Computed values

2H delafossite CuCrO2, (10-10) slab by r2SCAN+U -> E_surf 1.2 J m⁻²
MoSeS in P3m1 by r2SCAN+rVV10 -> mass density 5.92 g/cm^3, cohesive energy of the solid 4.77 eV per atom
Pb2MgNb2O10 in P4_2/mnm by r2SCAN meta-GGA -> calculated band gap 2.0 eV
ScFe3Si2 in P6/mmm by r2SCAN meta-GGA -> shear modulus of elasticity 105 GPa, Young's modulus E 256 GPa
Y3Ge4Br in Pmmn by r2SCAN+rVV10 -> bulk modulus K 69 GPa
RhPdCu3Be5 in R3m by HSE06+D3 -> total magnetic moment per atom 0.0 μB per atom
LaZn2Ga4 in P-4m2, (100) slab by DFT (PBEsol) -> workfunction 2.5 eV
Bi4O7 in P-1 by r2SCAN+D4 -> ΔH_f -1.3 eV per atom
HP1-SiS2 in P2_1/c by r2SCAN meta-GGA -> calculated direct gap E_g^dir 3.84 eV
Ir5PtBeZnAl4 in Imm2 by r2SCAN meta-GGA -> total magnetic moment per atom 0.0 μB per atom
Al3O4(OH) in C2, no spin by r2SCAN meta-GGA -> calculated band gap 6.8 eV
CsNa2Ba2H5Cl2 in I4/mmm by r2SCAN meta-GGA -> ΔH_f -1.1 eV per atom